DFT results

compound & space group & case & functional & remark & highest zone-center phonon frequency [cm⁻¹] \\
\hline
Li2ZrN2 & P-3m1 & -1% uniaxial strain along [11-20] & DFT (PBEsol) & without LO-TO splitting & 633 \\
B2 AuZn & Pm-3m & ε_[111] = +1%, uniaxial & MACE-MPA-0 (machine-learned potential) & without LO-TO splitting & 127 \\
Hg & P6/mmm & - & DFT (PBEsol) & without LO-TO splitting & 75 \\
aluminium chloride & R-3c & - & PET-OMAD-S (machine-learned potential) & without LO-TO splitting & 365 \\